Simulation summary

Formula & Symmetry & System & Functional & Result \\
\hline
La4MgAl2 & R-3m & - & r2SCAN & volume-normalised absorption cross-section of a small spherical particle in water over 400–700 nm 15 μm²/μm³; volume-normalised absorption cross-section of a small spherical particle in water over 700–1350 nm 5.0 μm²/μm³ \\
monoclinic Ba$_6$P$_2$NF$_3$ & No. 12 & - & r²SCAN+rVV10 & electric field gradient (EFG) V$_{zz}$ at phosphorus nuclei 2.69 ×10²¹ V/m²; phosphorus electric field gradient (EFG) asymmetry parameter 0.04; electric field gradient (EFG) V$_{zz}$ at nitrogen nuclei -0.46 ×10²¹ V/m²; nitrogen electric field gradient (EFG) asymmetry parameter 0.04; unsigned quadrupole coupling constant (QCC) of N 0.226 MHz; highest nuclear quadrupole resonance frequency of nitrogen 0.172 MHz \\
ScMg2Ir & Cmcm & 193Ir Mössbauer spectrum & r2SCAN & iridium isomer shift referenced to metallic iridium 1.96 mm/s \\
Th2Al7 & Pbam & - & r2SCAN & ⟨q$_{Bader}$⟩(Th) 1.27 e; ⟨q$_{Bader}$⟩(Al) -0.36 e \\
tetragonal Ir$_2$Rh$_9$Fe & No. 123 & - & r2SCAN & minimum Fe–Rh interatomic distance 2.68 Å; nearest-neighbour spacing d(Rh–Rh) 2.68 Å; minimum Rh–Ir interatomic distance 2.69 Å \\
hexagonal Lu$_5$Ge$_3$C & No. 193 & - & r2SCAN & ε$_1$ at 633 nm 6.2; imaginary part of the dielectric function at 633 nm 12 \\
CaAg2Au9 & R-3m & - & r2SCAN & ε$_1$ at 633 nm -12; imaginary part of the dielectric function at 633 nm 13 \\
tetragonal Ag$_4$Sc$_5$Y & No. 123 & - & r2SCAN & normalized volume derivative of the magnetic moment, (V/M)(dM/dV) -0.60; hydrostatic bulk modulus 72.5 GPa \\
Cu2As2O7 & C2/m & - & r2SCAN & n-type DOS effective mass 6.8 mₑ; effective conduction band density of states (300 K) 4.4e+20 cm⁻³; energy difference from the first conduction band to the next with the same spin 0.00 eV; effective mass of holes 4.8 mₑ; valence-band density-of-states effective mass 7.6 mₑ; effective DOS N$_v$ (T = 300 K) 5.2e+20 cm⁻³ \\
orthorhombic SnZn$_2$La$_2$ & No. 65 & - & r2SCAN & shear modulus G 32.9 GPa; Young's modulus 83.7 GPa; negative ratio of transverse to axial strain 0.27; density ρ 6.82 g/cm3; hydrostatic bulk modulus 61.0 GPa; Ranganathan–Ostoja-Starzewski anisotropy index 0.28 \\
tetragonal Pd$_9$VTi$_2$ & No. 123 & - & r2SCAN & ⟨q$_{Bader}$⟩(Ti) 1.59 e; ⟨q$_{Bader}$⟩(V) 1.26 e; ⟨q$_{Bader}$⟩(Pd) -0.49 e \\
tetragonal AuPtMg$_2$ & No. 123 & - & r2SCAN & plasma frequency ω$_p$ 7.31 eV; RMS Fermi velocity 11.5 ×10⁵ m/s; electrical resistivity times electron MFP 11.0 ×10⁻¹⁶ Ω m²; minimum plasma frequency 5.25 eV; Drude plasma energy (maximum over directions) 8.15 eV; electrical resistivity times electron mean free path (ρ·λ) for transport along the best axis 9.22 ×10⁻¹⁶ Ω m² \\